Simulation summary

| crystal | symmetry | case | expt. | functional | remark | work function [eV] |
|---|---|---|---|---|---|---|
| AuSb₄Sn₅(100) surface | I4/mmm | thickness t = 4.2 Å | - | r2SCAN | - | 4.55 |
| Ag₃Co₂Cu(112̄0) surface | P3m1 | thickness t = 5.4 Å | - | r2SCAN | - | 4.19 |
| super-Cmcm InSb(110) surface | - | thickness t = 13.0 Å | InSb (F-43m): work function = 4.75 eV (single crystal, (110) face, n-type) | HSE06 | - | 4.52 |
| Cu₂InRh(100) surface | I4̄m2 | thickness t = 5.8 Å | - | HSE06 | doubtful | 4.42 |
| YScAsTe | R3m | (11-20) surface, 8.0 Å film | - | optPBE-vdW | - | 3.75 |
| Pd4P | I41/a | (110) surface, 7.2 Å film | - | HSE06 | - | 4.77 |
| CoHfInIr(110) surface | F4̄3m | thickness t = 4.5 Å | - | PBEsol | - | 4.24 |
| AlMgPt₂(110) surface | P4/mmm | thickness t = 4.1 Å | - | PBEsol | - | 4.47 |
| Pt2B | Fddd | (010) surface, 8.6 Å film | - | MS1 | - | 5.41 |
| AlCuPd₂(100) surface | I4/mmm | thickness t = 12.0 Å | - | HSE06 | - | 4.52 |
| Ti3TaW4 | Cmm2 | (100) surface, 7.9 Å film | - | r2SCAN+D3(BJ) | - | 3.82 |
| MoRh₃Zn₂(101) surface | P4/mmm | thickness t = 5.4 Å | - | LDA | - | 4.56 |